DFT results

a freestanding HfO2 membrane with (001) faces and 6 cation layers, derived from the monoclinic P21/c polymorph (after replacement of 1 O with 1 NH per 26 Å² on each of the two surfaces) was studied in r2SCAN+rVV10 (remark: not checked against measurements), where its mean QTAIM charge of the cations in cation plane 1 from the surface (top and bottom averaged) equals 2.55 e, its mean QTAIM charge of the cations in cation plane 2 from the surface (top and bottom averaged) equals 2.65 e and its mean QTAIM charge of the cations in cation plane 3 from the surface (top and bottom averaged) equals 2.65 e.

brookite TiO2(100) (Pbca, free-standing slab, 3 cation layers) (indexed with a = 9.2 Å, b = 5.4 Å, c = 5.1 Å, no adsorbates) was studied in r2SCAN+rVV10 (remark: not checked against measurements), where its mean Bader charge of the cations in cation layer 1 from the higher-vacuum-level face equals 2.23 e, its mean Bader charge of the cations in cation layer 2 from the higher-vacuum-level face equals 2.34 e and its mean Bader charge of the cations in cation layer 3 from the higher-vacuum-level face equals 2.24 e.

Within r2SCAN+rVV10, an unsupported (100) slab of rutile GeO2 (space group P42/mnm) containing 5 cation layers (clean surface) (remark: not checked against measurements) is found to have a mean QTAIM charge of the cations in cation plane 1 from the surface (top and bottom averaged) of 2.45 e, a mean QTAIM charge of the cations in cation plane 2 from the surface (top and bottom averaged) of 2.58 e and a mean QTAIM charge of the cations in cation plane 3 from the surface (top and bottom averaged) of 2.59 e.

a vacuum-separated Hf0.5Zr0.5O2 (011) slab containing 7 cation planes and constructed from the non-centrosymmetric orthorhombic structure (space group Pca2_1) (polar axis along c, alternating Hf and Zr planes, clean surfaces) was studied in r2SCAN+rVV10 (remark: not checked against measurements; it may have no barrier to the lower form; only metastable), where its avg. cation Bader charge, cation layer no. 1 from positive polar face equals 2.58 e, its avg. cation Bader charge, cation layer no. 2 from positive polar face equals 2.66 e, its avg. cation Bader charge, cation layer no. 3 from positive polar face equals 2.66 e, its avg. cation Bader charge, cation layer no. 4 from positive polar face equals 2.67 e, its avg. cation Bader charge, cation layer no. 5 from positive polar face equals 2.67 e and its avg. cation Bader charge, cation layer no. 6 from positive polar face equals 2.66 e.

Within r2SCAN+rVV10, free-standing rs-MgO(100) (bulk space group Fm-3m, thickness of 8 cation layers) (2 by 2 cell, top and bottom faces each with 1 × (peroxidic O added) per 35 Å² cell) (remark: not checked against measurements) is found to have a mean QTAIM charge of the cations in cation plane 1 from the surface (top and bottom averaged) of 1.68 e, a mean QTAIM charge of the cations in cation plane 2 from the surface (top and bottom averaged) of 1.67 e, a mean QTAIM charge of the cations in cation plane 3 from the surface (top and bottom averaged) of 1.67 e and a mean QTAIM charge of the cations in cation plane 4 from the surface (top and bottom averaged) of 1.67 e.

a freestanding ZrO2 membrane with (-111) faces and 5 cation layers, derived from the monoclinic P21/c polymorph (pristine surfaces, ε_biaxial = -1.5%) was studied in r2SCAN+rVV10 (remark: not checked against measurements), where its mean QTAIM charge of the cations in cation plane 1 from the surface (top and bottom averaged) equals 2.63 e, its mean QTAIM charge of the cations in cation plane 2 from the surface (top and bottom averaged) equals 2.67 e and its mean QTAIM charge of the cations in cation plane 3 from the surface (top and bottom averaged) equals 2.67 e.

Within r2SCAN+rVV10, an unsupported (100) slab of rutile SnO2 (space group P42/mnm) containing 6 cation layers (2×1 slab model with a 30 Å² cross section, 2 NH3 added to each of its two faces) (remark: not checked against measurements) is found to have a mean QTAIM charge of the cations in cation plane 1 from the surface (top and bottom averaged) of 2.52 e, a mean QTAIM charge of the cations in cation plane 2 from the surface (top and bottom averaged) of 2.60 e and a mean QTAIM charge of the cations in cation plane 3 from the surface (top and bottom averaged) of 2.60 e.

a free-standing (-201) film of 6 cation layers cut from β (C2/m) Ga2O3 (indexed on a 12.2 × 3.0 × 5.8 Å cell, 2×1 cell, with 2 NH3 taken up on each face per 45 Å² cell) was studied in r2SCAN+rVV10 (remark: not checked against measurements), where its mean QTAIM charge of the cations in cation plane 1 from the surface (top and bottom averaged) equals 1.93 e, its mean QTAIM charge of the cations in cation plane 2 from the surface (top and bottom averaged) equals 1.95 e and its mean QTAIM charge of the cations in cation plane 3 from the surface (top and bottom averaged) equals 1.95 e.